Simulation summary

compound, symmetry, method, volume per atom [Å^3/atom]
TaCuGe2, P4/nmm, WC, 15
Ca2RuPt3, R-3m, PET-OMat-S (machine-learned potential), 19